Simulation summary

NaSrCuF6 in P312, No. 149, neutral copper self-interstitial, 27-atom cell, from the pure elements by GAM (remark: doubtful: it includes the strain energy of another functional's geometry) -> E_form -2.5 eV
Sc2CS in P63/mmc, No. 194, (11-20) surface, 3.4 Å film by PBEsol -> ionization energy 4.1 eV
Pb2Ti4O9F2 in C2/m by PBEsol -> average volume per atom 12 Å^3/atom
ordered Mg0.75Zn0.25CN2 in R-3m, No. 166 by r²SCAN -> enthalpy of mixing ΔH_mix from the R-3m end members MgCN2 and ZnCN2 0.683 meV per atom
RbAgCl3 in C2/c, No. 15 by r²SCAN -> G_VRH 6.91 GPa, polycrystalline Young's modulus (Hill) 17.96 GPa, ν (Hill average) 0.299, longitudinal acoustic velocity (polycrystalline average) 2.686 km/s, v_t (polycrystal) 1.438 km/s, θ_D from elastic constants 154.2 K
BaGaSnH in P3m1 by HSE06 -> calculated widest band gap in the vicinity of the Fermi level 0.823 eV, calculated energy separation between the highest filled and lowest empty states 0.823 eV
ScSbO4 in P21/c, No. 14, (0 0 1) surface, 13.2 Å film by r²SCAN -> γ_surf 1.5 J/m2
TaVFe4 in F-43m, Mn substituting for Fe, 1 in 16 by PBEsol (remark: doubtful) -> density of states within about 0.4 eV of the Fermi energy 1.395 states/eV per atom, spin polarization P close to the Fermi level -2.60 %, net magnetic moment of the simulation cell (spin only) 9.512 μ_B, maximum site-projected spin moment 1.001 μ_B
CdMn2Br6 in P-31m, No. 162 by LAK (remark: doubtful) -> electron effective mass m* 1.85 m_e
Ca4SnO5 in I4, No. 79 by PBEsol -> average volume per atom 14 Å^3/atom
Pb2CdSeTe2 in C2/m, No. 12 by PET-OMAD-S (machine-learned potential) -> average volume per atom 30 Å^3/atom
BaPd2P in I41/amd, Au substituting for Pd, 1 in 16 by PBEsol -> density of states within about 0.4 eV of the Fermi energy 0.352 states/eV per atom
Ca2RhAl3 in P63/mmc, No. 194 by PBEsol -> density of states within about 0.4 eV of the Fermi energy 0.507 states/eV per atom, G_VRH 50.10 GPa, polycrystalline Young's modulus (Hill) 123.5 GPa, elastic modulus C11 129.1 GPa, elastic modulus C12 41.42 GPa, elastic modulus C13 46.75 GPa
AlB6N7 in C2, No. 5, neutral hydrogen at an interstitial site, 56-atom cell, from the pure elements by r2SCAN+D3(BJ) (remark: doubtful: the cell isn't fully relaxed) -> E_form 4.2 eV
KZnP in P63/mmc, No. 194, (11-20) surface, 4.0 Å film by HISS -> calculated E_g 2.1 eV
SrRhZn in P4/nmm, No. 129, (1 0 0) surface, 6.7 Å film by PBEsol -> density of states within about 0.2 eV of the Fermi energy 0.407 states/eV per atom
CaScPt2Ga2 in P-3m1, No. 164 by MS-PBEl -> density of states within about 0.4 eV of the Fermi energy 0.562 states/eV per atom
LiF2H in P63/mmc, No. 194, neutral hydrogen self-interstitial, 32-atom cell by PBEsol (remark: doubtful) -> calculated widest band gap in the vicinity of the Fermi level 3.156 eV
BaLaNiBiO6 in Cm, No. 8, phosphorus incorporated on the bismuth sublattice, 1 in 4 by PBEsol (remark: doubtful: the moment doesn't fit the electron count, so bands are partly filled on this k-mesh) -> net magnetic moment of the simulation cell (spin only) 2.584 μ_B, maximum site-projected spin moment 0.742 μ_B
TiTaMnIr in F-43m, No. 216 by PBEsol -> elastic modulus C44 86.98 GPa, ν (Hill average) 0.399, longitudinal acoustic velocity (polycrystalline average) 4.834 km/s, v_t (polycrystal) 1.984 km/s, θ_D from elastic constants 275.0 K, spin polarization P close to the Fermi level 15.96 %
Pd5Ag in P4/mmm, neutral Pd vacancy (site 2 of 3), 54-atom cell, Pd-rich by MACE-MPA-0 (machine-learned potential) -> E_form 1.2 eV
ordered GeSb2S0.5Te3.5 in Cm, No. 8, neutral tellurium vacancy (site 2 of 7), 42-atom cell by HSE06 -> calculated energy separation between the highest filled and lowest empty states 0.000 eV
CaYAuGe in F-43m, No. 216, (1 1 0) surface, 7.5 Å film by TASK -> work function φ 2.7 eV
SnSi5CGe5 in Pmm2, neutral Si-on-Sn antisite, 48-atom cell by GFN1-xTB (tight binding) -> density of states within about 0.4 eV of the Fermi energy 0.071 states/eV per atom
Ba2Sc2CuAgSe6 in Pm, No. 6 by r²SCAN -> directional harmonic mean hole mass ⟨1/m_h*⟩⁻¹ 0.608 m_e, enthalpy of mixing ΔH_mix from the P21/m end members BaScCuSe3 and BaScAgSe3 8.725 meV per atom
ordered Sc0.5In0.25Al0.25N in P4mm, No. 99, (1 1 0) surface, 11.1 Å film by HISS -> calculated E_g 2.4 eV
TiSn3S6Se2 in R-3m, No. 166, neutral lithium at an interstitial site, 24-atom cell by r²SCAN -> largest host-atom relaxation distance 0.076 Å
ordered InTe0.25Se0.375S0.375, arsenic incorporated on the selenium sublattice (site 3 of 3) in a sheet, 1 in 6 by HSE06 -> calculated widest band gap in the vicinity of the Fermi level 1.736 eV, calculated energy separation between the highest filled and lowest empty states 0.000 eV
disilicon carbide in P2/m, No. 10, (1 1 0) surface, 7.7 Å film by PBEsol -> work function φ 4.4 eV
Ca2Zn3 in Immm, No. 71 by HSE06 -> formation energy per atom -0.2 eV/atom
V2MoMn, (110) slab, about 8 Å thick, with Fe for the outermost Mn by PBEsol (remark: doubtful) -> maximum site-projected spin moment 0.964 μ_B
SrZn2F6 in C2/m by PBEsol (remark: without LO-TO splitting) -> top zone-centre optical mode 457 cm-1